{"compound": "Sn substituting for Al at the Σ3 (112)[1-10] symmetric tilt grain boundary in RuAl with the CsCl structure", "system": "one solute atom per 0.87 nm²", "method": "RPBE", "remark": "not checked against measurements", "energy change on moving the solute from a substitutional site in bulk RuAl to the most stable segregation site [eV]": -0.12}